We ran r2SCAN on r2SCAN+rVV10 geometries on an F atom (bonded to Zn of the surface) of reacted ClF3 (split into ClF2 (on O and Zn) and F (on Zn)) on fluorinated w-ZnO(10-10), 11.9 F nm⁻² (0.75 nm⁻² coverage) (remark: the surface is metastable, as it has a lower form; other products may be lower) and found that its ground-state partial charge on F from Bader analysis is -0.66 e, its Q_Bader of F (final state, incl. core-hole charge) is 0.02 e and its core-hole-induced increase in the adsorbate's Bader electron count (overestimates CT) is 0.37.